DFT results

Crystal & System & Functional & Remark & C_Q(¹⁷O) [MHz] & Electric field gradient asymmetry parameter \\
\hline
InGaZnO$_4$ in the amorphous state & O atom (bonded to 3 Ga at 1.87 to 1.98 Å), defect-free, quenched sample 8 & r²SCAN & such values missed their lab check; a learned potential made the glass & 3.20 & 0.43 \\